1. orthorhombic BaFe2(P2O7)F2 (space group Pmmn, #59), (100) surface plane, terminated by half a plane of Fe, with 2 O beneath, from the bulk band edges: hybrid DFT (HSE06) ionization energy 5.53 eV
2. rhombohedral Co2Sn3Te3 (space group R-3, #148), (11-20) surface plane, Te-terminated, with Sn3Te2 beneath, from the bulk band edges: DFT (r2SCAN) ionization energy 4.75 eV
3. tetragonal Sr3Ga2O6 (space group I4/mmm, #139), (103) surface plane, O-terminated, with Sr beneath, from the bulk band edges: hybrid DFT (HSE06) ionization energy 6.04 eV
4. BaNd2PtO5 (space group P4/mbm), (100) surface, ending in Nd over 2 O, from the bulk band edges: DFT (r2SCAN) (remark: The ionisation energy lies outside the usual range, so it may be wrong; 4f levels left out) ionization energy 1.39 eV